1. C₃H₈NO₂ monocation in an aqueous medium, singlet, protonated at amine N and carboxyl O; ligand, in any protonation state: β-alaninate: B3LYP-D4/C-PCM with no outer waters length of the O–H bond to the most positive H atom 0.977 Å, zero-point vibrational energy (ZPVE) 321.2 kJ mol⁻¹
2. [Ce(HO₂)₂(H₂O)₅]2+ in water, distorted tricapped trigonal prismatic, singlet, ligand bound by 2 O and 2 OH, protonated at coordinated O ×2; ligand, in any protonation state: peroxide: B3LYP-D4/C-PCM with no outer waters length of the O–H bond to the most positive H atom 0.971 Å, zero-point vibrational energy (ZPVE) 405.0 kJ mol⁻¹, coordination number of Ce 9